First-principles data

Q: What does PBEsol+DMFT give for Ca₂RhPt₃ intermetallic (space group R-3m, no. 166) (+6.75% shear, axes [1-100] and [0001])?
A: The largest paramagnetic-state d-shell local moment at long times is 0.054 μB, the maximum short-time (τ = 0) d-shell moment is 1.125 μB and the mass enhancement m*/m is 1.058.

Task: estimate the GGA-PBEsol result for magnesium cadmium zinc oxide (Mg₂CdZnO₄) (space group P-4m2, no. 115) (ε_biax = +2% in the (001) plane).
Answer: average volume per atom 13 Å^3/atom

Task: estimate the r²SCAN result for calcium zinc gallium silicide (CaZn₂GaSi) (space group I-4m2, no. 119) (fixed CaZn₂AlSi cell).
Answer: 300 K lattice-scattering resistivity in the basal plane 8.989 μΩ cm, e-ph resistivity at 300 K (I ∥ c) 92.30 μΩ cm, dimensionless electron–phonon coupling λ_el-ph 0.323 and conduction-electron mean free path at 300 K 14.70 nm

Task: estimate the HSE06+BSE result for scandium indium lead chloride (ScInPbCl₆) (space group P312, no. 149) (fixed ScInPbBr₆ cell).
Answer: exciton binding energy (lowest direct state) 1.356 eV, E_opt (first bright exciton) 3.567 eV and RI at 589 nm (incl. excitons) 2.048

Q: What does GGA-PBEsol give for In6P3SbAs2 (space group Cm)?
A: The enthalpy of formation is -0.2 eV atom⁻¹.

Q: What does GGA-PBEsol give for W2IrPt (space group Pmmm)?
A: The enthalpy of formation is -0.3 eV atom⁻¹.

Task: estimate the GGA-PBEsol result for strontium zinc silicide (SrZnSi₃) (space group I4mm, no. 107).
Answer: calculated E_g 0.0 eV

Q: What does WC give for niobium tungsten carbide (NbWC) (space group P4/nmm, no. 129)?
A: The average DOS within approximately ±0.2 eV of the Fermi level is 0.488 states/eV per atom.